{"compound": "MgInP3O9", "space_group": "P-6c2", "method": "HSE06 hybrid DFT", "computed smallest direct gap [eV]": 4.35}
{"compound": "Tl2PbSe2O8", "space_group": "R-3m", "method": "HSE06 hybrid DFT", "computed smallest direct gap [eV]": 5.06}